DFT results

Ni₂Mo, thin (001)-oriented layer, about 8 Å thick ({0001} on the underlying hexagonal axes), with Pd for the outermost Ni
functional: LDA
work function: 5.40 eV

In5Al3As8 (space group Pm), neutral In vacancy (site 2 of 5), 32-atom cell
functional: r²SCAN
mean outward shift of the defect site's first shell of neighbours: -0.183 Å
largest shift of a host atom: 0.405 Å

B2 RuV (space group No. 221), Mo incorporated on the Ru sublattice (Mo_Ru), 1 in 16
functional: SevenNet-0 (machine-learned potential)
substitution energy: -0.31 eV

Zn₄HgMgS₆ (space group No. 156), neutral S vacancy defect (VS) (site 2 of 6), 36-atom cell
functional: revPBE0
calculated widest gap near the Fermi level: 2.687 eV
calculated gap between filled and empty levels: 2.687 eV

Mo₄Ti₃HfC₈ (space group No. 2), N incorporated on the C sublattice (NC) (site 2 of 3), 1 in 24
functional: r²SCAN
lattice constant a: 5.347 Å
lattice constant b: 5.391 Å
lattice constant c: 6.163 Å
mean distance from the doped site to its 6 nearest neighbours: 2.259 Å
change in volume per atom: 0.053 %

Zn₃SSe₂ (space group No. 8), neutral antisite S on the Se sublattice (SSe) (site 3 of 4), 36-atom cell
functional: r²SCAN
calculated widest gap near the Fermi level: 2.032 eV
calculated gap between filled and empty levels: 2.032 eV

Ta5Ga3 (space group I4/mcm), (100) surface, 10.2 Å film
functional: HSE
remark: doubtful: it includes the strain energy of another functional's geometry
surface energy: 2.85 J/m2

TiZrHf₂O₈ (space group No. 111), neutral Hf vacancy defect (VHf), 24-atom cell
functional: r²SCAN
mean outward shift of the defect site's first shell of neighbours: 0.278 Å
largest shift of a host atom: 0.336 Å

GaPdMg (space group No. 189)
functional: HSE
density of states within about 0.4 eV of the Fermi level: 0.265 states/eV per atom

HfBa₂OS₃ (space group No. 71)
functional: HISS
calculated widest gap near the Fermi level: 3.081 eV
calculated gap between filled and empty levels: 3.081 eV

Cu₄MgP₂ (space group No. 136), (001) facet, 7.4 Å film
functional: GGA-PBEsol
remark: doubtful
work function: 5.02 eV

TiHf₃C₄ (space group No. 47), neutral antisite Ti on the Hf sublattice (TiHf) (site 2 of 2), 32-atom cell, from the pure elements
functional: LAK
remark: doubtful: it includes the strain energy of another functional's geometry
formation energy: 0.34 eV